Calculated properties

bare TiN(100), full inhibitor layer of butanethiol (bound by BuSH → C4H9S* + ½ H2), 1.78 nm² cell, 5.6 molecules per nm² by r2SCAN+rVV10 (remark: this method missed its lab check on layers' densities and losses; its electronic state is in doubt) -> mean energy of reaction per molecule -1.43 eV, reaction energy for re-adsorption of the most weakly bound molecule -0.97 eV
bare Cu(111), full inhibitor layer of 1,2,4-triazole (bound by triazole → C2H2N3* + ½ H2), 1.48 nm² cell, 5.4 molecules per nm² by rev-vdW-DF2//r2SCAN+rVV10 (remark: r2SCAN+rVV10 missed its lab check on layers' densities and losses) -> mean energy of reaction per molecule -0.63 eV, reaction energy for re-adsorption of the most weakly bound molecule -0.12 eV
amorphous SiO2 with a methylated surface, used as a model of SiOCH, having 2.8 Si-CH3 and 1.4 OH per square nanometer, full inhibitor layer of phenol (bound by phenol → C6H5O* + H*, opening a bond of the surface), A = 1.45 nm², θ = 3.4 molecules nm⁻² by HSE06-D3(BJ)//r2SCAN+rVV10 (remark: r2SCAN+rVV10 missed its lab check on layers' densities and losses; one patch of a glass that a learned potential made; the slab may have a lower form; this layer may not form) -> mean energy of reaction per molecule -0.84 eV
amorphous Al2O3 with 7.2 OH per nm², full inhibitor layer of imidazole (bound by imidazole → imidazole*), 1.11 nm² cell, 1.8 molecules per nm² by rev-vdW-DF2//r2SCAN+rVV10 (remark: r2SCAN+rVV10 missed its lab check on layers' densities and losses; one more molecule would fit; one patch of a glass that a learned potential made; the slab has a lower form) -> mean energy of reaction per molecule -1.15 eV, reaction energy for re-adsorption of the most weakly bound molecule -0.92 eV
bare Mo(110) surface, full inhibitor layer of p-toluidine (bound by toluidine → C7H8N* + ½ H2), A = 1.54 nm², θ = 2.0 molecules nm⁻² by optB88-vdW//r2SCAN+rVV10 (remark: r2SCAN+rVV10 missed its lab check on layers' densities and losses) -> mean energy of reaction per molecule -2.60 eV, reaction energy for re-adsorption of the most weakly bound molecule -1.96 eV
a-HfO2 with an OH site density of 6.7 sites/nm², full inhibitor layer of isopropanol (bound by iPrOH + OH* → C3H7O* + H2O), A = 1.19 nm², θ = 5.0 molecules nm⁻² by rev-vdW-DF2//r2SCAN+rVV10 (remark: r2SCAN+rVV10 missed its lab check on layers' densities and losses; one patch of a glass that a learned potential made; the full layer is unfavourable at 200 °C and 100 Pa) -> mean energy of reaction per molecule 0.00 eV, reaction energy for re-adsorption of the most weakly bound molecule 0.38 eV
bare Ru(0001) surface, full inhibitor layer of trichloro(propyl)silane (bound by Si(nPr)Cl3 → SiC3H7Cl* + 2 Cl*), A = 1.57 nm², θ = 1.3 molecules nm⁻² by optB88-vdW//r2SCAN+rVV10 (remark: r2SCAN+rVV10 missed its lab check on layers' densities and losses; the first product reacted further) -> mean energy of reaction per molecule -3.62 eV, reaction energy for re-adsorption of the most weakly bound molecule -3.62 eV
bare W(110) surface, full inhibitor layer of 1-hexyne (bound by BuCCH → C6H9* + ½ H2), A = 1.48 nm², θ = 5.4 molecules nm⁻² by optB88-vdW//r2SCAN+rVV10 (remark: r2SCAN+rVV10 missed its lab check on layers' densities and losses; the full layer's count is a toss-up) -> mean energy of reaction per molecule -3.51 eV, reaction energy for re-adsorption of the most weakly bound molecule -2.49 eV
hydroxylated m-ZrO2(-111) with 4.5 bridging OH/nm², full inhibitor layer of butanethiol (bound by BuSH + OH* → C4H9S* + H2O), A = 1.33 nm², θ = 3.0 molecules nm⁻² by optB88-vdW//r2SCAN+rVV10 (remark: r2SCAN+rVV10 missed its lab check on layers' densities and losses) -> mean energy of reaction per molecule -0.34 eV, reaction energy for re-adsorption of the most weakly bound molecule -0.17 eV
native oxide of molybdenum, modeled as amorphous MoO3 with 4.1 OH per nm², full inhibitor layer of ethanol (bound by EtOH + OH* → C2H5O* + H2O), A = 1.46 nm², θ = 3.4 molecules nm⁻² by r2SCAN+rVV10 (remark: this method missed its lab check on layers' densities and losses; one patch of a glass that a learned potential made) -> mean energy of reaction per molecule -0.10 eV, reaction energy for re-adsorption of the most weakly bound molecule -0.06 eV